Simulation summary

At the HSE06 level, MgCu2GeSe4 (100) (#121) (5.7 Å thick film) shows an ionization energy of 6.17 eV.

At the HSE06 level, Zn5SSe2Te2 (100) (#119) (4.1 Å thick film) shows an ionization energy of 5.71 eV.

According to LDA, the (010) surface of Zn3Se2Te (Cc) (6.1 Å film) has an ionization energy of 5.71 eV.

According to PBEsol, CaMg2S3 (11-20) (#164) (9.4 Å thick film) has an ionization energy of 4.69 eV.

According to r2SCAN+SOC, GeSi6C (11-20) (#160) (3.7 Å thick film) has an ionization energy of 5.16 eV.

According to revTPSS, In2Al3P5 (11-20) (#160) (8.0 Å thick film) has an ionization energy of 5.54 eV.

According to rev-vdW-DF2, a sheet of Tl4ZrSe4 (C2/m) (1 layer) has an ionization energy of 4.68 eV.

According to HISS, a neutral missing Zr atom (VZr) in a sheet of ZrSHBr (periodic cell with 48 atoms) (remark: doubtful) has an ionization energy of 5.61 eV.

According to r2SCAN, the (010) surface of Cu2GeS3 (Imm2) (22.1 Å film) has an ionization energy of 4.80 eV.

At the LDA level, Ge5Te6 (110) (#12) (11.6 Å thick film) shows an ionization energy of 4.76 eV.

At the r2SCAN level, BiSF (11-20) (#186) (8.1 Å thick film) shows an ionization energy of 5.77 eV.

At the TASK level, BeCd2SeTe2 (010) (#44) (6.4 Å thick film) shows an ionization energy of 5.12 eV.